BiCaBa2O6 in R-3, #148, neutral Ba vacancy, 30-atom cell, from the pure elements
functional: PBEsol
ΔE_f: 9.63 eV

Bi3Ga3Sc10 in P-62m, #189, neutral native Bi interstitial, 32-atom cell, from the pure elements
functional: PBEsol
ΔE_f: -0.51 eV

AlAgZr in P31m, #157, neutral antisite Zr on the Al sublattice, 27-atom cell, from the pure elements
functional: MACE-MPA-0 (machine-learned potential)
ΔE_f: 1.46 eV

Cd4HgS3Te2 in Cm, neutral Hg-on-Te antisite (next to 2 Cd and 2 Hg), 30-atom cell, from the pure elements
functional: PET-OMat-S (machine-learned potential)
ΔE_f: 1.60 eV

Ni5YB2 in Immm, #71, neutral B vacancy, 32-atom cell, from the pure elements
functional: SOGGA11
remark: doubtful: it includes the strain energy of another functional's geometry
ΔE_f: 1.28 eV

Rb2Te5 in C2/m, #12, neutral Rb vacancy, 28-atom cell, Rb-rich
functional: rev-vdW-DF2
ΔE_f: 2.68 eV

Ca4Sb2S in I-42d, #122, neutral Sb vacancy, 28-atom cell, from the pure elements
functional: r2SCAN
ΔE_f: 4.11 eV

Ga5Al3As2Sb6 in Pm, neutral Sb-on-Ga antisite (site 5 of 5), 32-atom cell, from the pure elements
functional: optB88-vdW
remark: doubtful: it includes the strain energy of another functional's geometry
ΔE_f: 1.55 eV

Ga6P4AsSb in Pm, #6, neutral P vacancy (site 4 of 4), 24-atom cell, from the pure elements
functional: PBEsol
ΔE_f: 2.76 eV

Sc2TeSe in P-6m2, neutral Te vacancy, 36-atom cell, from the pure elements
functional: PBEsol
ΔE_f: 3.75 eV

CaAg3Ga2 in P6/mmm, neutral N interstitial, 36-atom cell, from the pure elements
functional: N12
remark: doubtful: it includes the strain energy of another functional's geometry
ΔE_f: 0.81 eV

VS2N3Br2 in P-1, #2, neutral N vacancy (site 1 of 3), 32-atom cell, from the pure elements
functional: HSE06+D3(BJ)
remark: doubtful: it includes the strain energy of another functional's geometry
ΔE_f: -0.65 eV